First-principles data

Y2ScInN4 in I-4m2, (100) surface, 12.0 Å film by DFT (LDA) → electron affinity 2.9 eV
ZnPS₃ in C2/m, no. 12, nanosheet, 1L by DFT (LDA) → electron affinity 4.1 eV
ZrSSe in P3m1, no. 156, nanosheet, 2 monolayers by vdW-DF-C09 (remark: doubtful) → electron affinity 5.2 eV
ordered Hg₀.₅Mg₀.₅Se₀.₅Te₀.₅(112̄0) surface in R3m, no. 160, 13.5 Å slab by DFT-PBE → electron affinity 4.3 eV
BaAg2SnSe4 in I222, (010) surface, 11.1 Å film by DFT-PBEsol → electron affinity 4.2 eV
BiSb₃Se₆, nanosheet by DFT-r2SCAN → electron affinity 4.9 eV
9R-ZnS(112̄0) surface, 7.5 Å slab by HSE06+D3(BJ) → electron affinity 2.8 eV [experiment: ZnS (phase not stated): electron affinity 3.9 eV (300 K)]
BeO in P42/mnm, (001) surface, 9.4 Å film by PBE+D3 → electron affinity 1.5 eV [experiment: BeO (P63mc): electron affinity 1.5 eV]
PtZrS₂Se₂, I_{S} (next to 1 Pt and 2 Zr) in a sheet, with 12.5% iodine by DFT-PBEsol (remark: doubtful) → electron affinity 5.3 eV
ordered MoSe₀.₂₅S₀.₇₅Te, nanosheet by DFT-PBEsol (remark: doubtful) → electron affinity 4.6 eV
ordered Ga₀.₅Al₀.₅P(112̄0) surface in P3m1, no. 156, 7.8 Å slab by DFT-PBE → electron affinity 3.9 eV
ordered AlP₀.₅As₀.₅(112̄0) surface in P3m1, no. 156, 9.9 Å slab by DFT-HSE06 → electron affinity 3.7 eV
LiZnP in F-43m, (110) surface, 10.2 Å film by WC → electron affinity 2.9 eV
W₃S₅Se, neutral Vac_{S} (site 5 of 5) in a sheet, 27-atom supercell by DFT-PBEsol (remark: doubtful) → electron affinity 4.2 eV
ordered In₀.₈Ga₀.₂As(112̄0) surface in R3m, no. 160, 4.2 Å slab by DFT-r2SCAN → electron affinity 3.5 eV
Ba2OS in R-3m, (11-20) surface, 6.2 Å film by PBE+D3(BJ) → electron affinity 1.2 eV
ScSb₃Se₂Te₄, nanosheet by revPBE (remark: doubtful) → electron affinity 3.8 eV
SnSSe in P6₃mc, no. 186, nanosheet, 2 monolayers by PBE+D3(BJ) (remark: doubtful) → electron affinity 5.5 eV
SrCaH4 in Pmn21, (100) surface, 3.7 Å film by DFT-PBE → electron affinity 1.7 eV
TiO2 in P3221, (10-11) surface, 7.8 Å film by DFT-HSE06 → electron affinity 3.9 eV [experiment: TiO2 (phase not stated): electron affinity 4.1 eV]
Pb₃C₂Ge(112̄0) surface in P3m1, no. 156, 8.0 Å slab by DFT (LDA) → electron affinity 4.4 eV
ordered Sn₀.₅Si₀.₅O₂(100) surface in Pmn2₁, no. 31, 5.9 Å slab by DFT-PBE → electron affinity 5.9 eV
TiLa₂MgO₆(112̄0) surface in R3̄, no. 148, 8.4 Å slab by DFT-PBEsol → electron affinity 2.8 eV
CsNbF6 in R-3, (11-20) surface, 8.0 Å film by DFT-PBEsol → electron affinity 3.9 eV
Sc4O3Se2S in C2, (100) surface, 13.2 Å film by DFT (LDA) (remark: doubtful: the cells may differ in a second way, such as a distortion that only some of them made, so their differences needn't come from the stated change) → electron affinity 4.2 eV
AlGa₂AsSb₂(100) surface in Imm2, no. 44, 4.3 Å slab by PBEsol+D3(BJ) → electron affinity 4.1 eV
anticotunnite Na₂S(010) surface, 4.3 Å slab by DFT-PBE → electron affinity 1.6 eV
AlScLa₂O₆(112̄0) surface in R3̄, no. 148, 5.6 Å slab by DFT-r2SCAN → electron affinity 1.8 eV
alpha-quartz GeO₂(0001) surface, 13.4 Å slab by PBE+D3(BJ) → electron affinity 5.1 eV
InCuPI(112̄0) surface in R3m, no. 160, 10.3 Å slab by DFT-PBEsol → electron affinity 3.8 eV
ordered Mg₀.₅Zn₀.₅O(112̄0) surface in R3̄m, no. 166, 4.5 Å slab by r²SCAN+D3(BJ)-ATM → electron affinity 4.1 eV
diamond cubic Si(001) surface in Fd3̄m, no. 227, d_slab = 8.2 Å, hydrogen termination by DFT-r2SCAN → electron affinity 3.6 eV